Crystal & Symmetry & Functional & Calculated band gap [eV] \\
\hline
K$_2$Mg(SO$_4$)$_2$·2H$_2$O & P$\bar{1}$, triclinic & r²SCAN & 6.14 \\
TaW & C2/m, monoclinic & r²SCAN & 0.00 \\
Y12Co6Te & Im-3 & r²SCAN & 0.00 \\
Y3Fe2Ge3 & Cmcm & r²SCAN & 0.00 \\
BrCl$_3$Cu$_3$ & P6$_3$/m, hexagonal & HSE & 0.00 \\
Ag$_2$Ba$_5$In & I4/mcm, tetragonal & r²SCAN & 0.00 \\
CSi$_7$ & P$\bar{4}$3m, cubic & GW (G0W0@HSE06) & 0.47 \\
NiRh$_4$V$_4$ & I4/mmm, tetragonal & r²SCAN & 0.00 \\
BaCuLuS$_3$ & Cmcm, orthorhombic & HSE & 2.07 \\
CuNiFeF6 & P42nm & HSE & 1.27 \\
Au$_2$BaMg$_2$Sn$_2$ & R$\bar{3}$m, rhombohedral & HSE & 0.00 \\
AsBrHg$_3$O$_4$ & P2$_1$3, cubic & HSE & 3.01 \\